Task: estimate the HSE06 result for the (10-10) surface of Sc3Ir2In3 in P-62m (12.8 Å film).
Answer: work function Φ 3.5 eV

Task: estimate the PBEsol result for a (100) slab of Sc₄SiTe₃ in I4/mmm, no. 139 (11.4 Å thick film).
Answer: work function Φ 3.6 eV

Task: estimate the PBEsol result for a (110) slab of PdAu₂Sn₂Sb₂ in C2/m, no. 12 (3.9 Å thick film).
Answer: work function Φ 4.4 eV

Task: estimate the r2SCAN+SOC result for a (001) slab of Pd₅Ag₂ in C2/c, no. 15 (7.1 Å thick film).
Answer: work function Φ 4.7 eV

Task: estimate the BEEF-vdW result for a (110) slab of Hf₂ZnSi in P2₁/m, no. 11 (8.9 Å thick film).
Answer: work function Φ 4.2 eV

Q: What does LDA give for a thin film exposing the (001) face of MgRuO₄ (~8 Å slab cut parallel to the {101} planes of the tetragonal parent structure)?
A: The work function Φ is 5.8 eV.

Q: What does r²SCAN give for a (100) slab of RhPdAs in P4/nmm, no. 129 (7.7 Å thick film)?
A: The work function Φ is 4.6 eV.

Task: estimate the HSE12s+SOC result for the point defect Os_{Cl}⁰ in a sheet of OsO₂Cl₂ (20-atom supercell) (remark: doubtful).
Answer: work function Φ 7.1 eV